Simulation summary

Formula, Symmetry, Theory, Calculated band gap [eV]
OsTc3N2, P63/mmc, HSE06, 0.0
Cs2BaPbCl6, P21/c, DD-r2SCANH with spin-orbit coupling, 6.1
WAs2Te2, R3m, r2SCAN+rVV10, 0.7
HgZnSnS4, I-4, TASK, 2.4